Computed values

GaScY [P4/nmm, tetragonal]
functional: GGA-PBEsol
a-axis length: 4.247 angstrom
c-axis lattice parameter: 7.726 angstrom

As$_3$Ga$_6$InP$_4$ [Cm, monoclinic], neutral arsenic-site vacancy (site 3 of 3), 42-atom supercell, elemental reference states
functional: N12
remark: doubtful: it includes the strain energy of another functional's geometry
formation energy E$_f$: 3.48 eV

L12 Fe$_3$Pt [Pm$\bar{3}$m, cubic], substitutional silicon impurity at the iron site, substituted fraction x = 1/24
functional: GGA-PBEsol
DOS within ~0.4 eV of E$_F$: 1.180 states/eV per atom
spin polarisation in the vicinity of the Fermi level: -23.74 %
maximum local spin moment: 2.595 μ_B

Ga$_2$MgNb [P4/mmm, tetragonal], neutral niobium-site vacancy, 32-atom host supercell
functional: HISS
DOS within ~0.4 eV of E$_F$: 0.255 states/eV per atom

WRh3 [P63/mmc], Cr substituting for Rh, 1 in 18
functional: r²SCAN+rVV10
DOS within ~0.4 eV of E$_F$: 0.633 states/eV per atom

CrIr$_2$Zn [P4/mmm, tetragonal], (110) facet, 9.6 Å slab
functional: GGA-PBEsol
DOS within ~0.2 eV of E$_F$: 0.727 states/eV per atom

Fe$_3$Ni$_4$PdPt$_4$ [Pm, monoclinic]
functional: MS1
DOS within ~0.4 eV of E$_F$: 0.642 states/eV per atom
spin polarisation in the vicinity of the Fermi level: -49.12 %
maximum local spin moment: 3.318 μ_B

FeLa$_2$O$_6$Pd [R$\bar{3}$, rhombohedral], (11$\bar{2}$0) facet, 8.5 Å slab
functional: HSE
remark: not the ground state
computed band gap: 0.81 eV

Ag$_4$In$_2$Zn [C2/m, monoclinic], (100) facet, 11.6 Å slab
functional: HSE
E$_{vac}$ − E$_F$: 3.88 eV

CuIn$_4$Pd [P4/mmm, tetragonal]
functional: HSE
computed band gap: 0.00 eV

ordered In$_{0.5}$Ga$_{0.5}$As$_{0.25}$Sb$_{0.75}$ [Amm2, orthorhombic]
functional: r²SCAN50
computed widest DOS gap near the Fermi level E$_F$: 1.645 eV
computed energy gap between occupied and unoccupied states: 1.645 eV

Y3Te2Se [I4/mmm], (110) surface, 11.8 Å film
functional: r²SCAN
DOS within ~0.2 eV of E$_F$: 0.486 states/eV per atom

Al$_5$As$_3$GaP$_3$ [Pm, monoclinic]
functional: PBEsol+D3(BJ)
computed widest DOS gap near the Fermi level E$_F$: 1.241 eV
computed energy gap between occupied and unoccupied states: 1.241 eV

In$_4$N$_3$P [P3m1, trigonal], substitutional gallium impurity at the indium site (site 2 of 4), substituted fraction x = 1/16
functional: r²SCAN+SOC
DOS within ~0.4 eV of E$_F$: 0.076 states/eV per atom

ordered ScOCl$_{0.5}$Br$_{0.5}$, substitutional selenium impurity at the bromine site in a sheet, substituted fraction x = 1/4
functional: HSEsol
remark: doubtful
VBM depth below vacuum: 7.47 eV

LaScB2O6 [R-3], Hf substituting for Sc, 1 in 4
functional: GGA-PBEsol
total magnetic moment per cell: 0.979 μ_B
maximum local spin moment: 0.111 μ_B

Ag$_2$SrTe$_2$ [P$\bar{3}$m1, trigonal], (11$\bar{2}$0) facet, 11.6 Å slab
functional: HSE
VBM depth below vacuum: 4.80 eV

Sc6Bi2SbSe3 [C2/m]
functional: r²SCAN
mean bond length at the Bi site for 6-fold coordination: 2.956 angstrom
mean bond length at the Sb site for 6-fold coordination: 2.906 angstrom

IO$_6$RhSr [P312, trigonal], (11$\bar{2}$0) facet, 5.2 Å slab
functional: HSE
conduction band minimum below the vacuum level: 4.15 eV

AlGaHfMgO$_6$ [R3, rhombohedral]
functional: WC
remark: doubtful: it includes the strain energy of another functional's geometry
ΔH$_{mix}$ relative to MgGa$_2$HfO$_6$ (R3) and MgAl$_2$HfO$_6$ (R3): 3.939 meV/atom

Ir$_8$O$_{15}$Se [R3, rhombohedral]
functional: GGA-PBEsol
DOS within ~0.4 eV of E$_F$: 0.561 states/eV per atom

CoFe$_3$Mn [Imm2, orthorhombic], (110) facet, 6.0 Å slab
functional: PET-OMat-S (machine-learned potential)
surface energy σ: 2.33 J/m^2

MgYAlGe2 [P3m1]
functional: DFT-LDA
DOS within ~0.2 eV of E$_F$: 0.174 states/eV per atom

Ag$_5$Cu$_3$ [Pmm2, orthorhombic]
functional: mBEEF
DOS within ~0.4 eV of E$_F$: 0.270 states/eV per atom

H$_4$MgSr [Cmc2$_1$, orthorhombic], (010) facet, 6.6 Å slab
functional: r²SCAN+rVV10
conduction band minimum below the vacuum level: 2.04 eV

AsP [P3m1, trigonal], 2D form, 2-layer-thick film
functional: rVV10
cleavage energy E$_{cl}$: 0.41 J/m^2

C11b AlCr$_2$ [I4/mmm, tetragonal], substitutional tungsten impurity at the chromium site, substituted fraction x = 1/18
functional: optB88-vdW
remark: doubtful: it includes the strain energy of another functional's geometry
ΔE$_{sub}$: 0.51 eV

Mn$_3$Ni [P6$_3$/mmc, hexagonal]
functional: r²SCAN
a-axis length: 4.927 angstrom
c-axis lattice parameter: 3.935 angstrom
density ρ: 8.974 g/cm³
mean distance to the closest neighbouring atom: 2.392 angstrom
minimum interatomic distance: 2.369 angstrom

stannite Cu2CdSnS4 [I-42m], Fe substituting for Cu, 1 in 8
functional: DFT-LDA
remark: doubtful: it includes the strain energy of another functional's geometry
ΔE$_{sub}$: 1.03 eV

mitrofanovite Pt3Te4 [R-3m], Sc substituting for Pt (next to 3 Pt and 3 Te), 1 in 12
functional: r²SCAN+SOC
remark: doubtful: it includes the strain energy of another functional's geometry
ΔE$_{sub}$: -1.27 eV

Cu$_6$Ni$_5$Rh [P2/m, monoclinic], substitutional iron impurity at the nickel site (next to 8 Cu and 4 Ni), substituted fraction x = 1/10
functional: GGA-PBEsol
DOS within ~0.4 eV of E$_F$: 1.257 states/eV per atom
spin polarisation in the vicinity of the Fermi level: -24.17 %
total magnetic moment per cell: 6.162 μ_B
maximum local spin moment: 2.927 μ_B

Al5As4Sb [Imm2], neutral Li interstitial, 30-atom cell
functional: r²SCAN+rVV10
computed widest DOS gap near the Fermi level E$_F$: 1.082 eV
computed energy gap between occupied and unoccupied states: 0.000 eV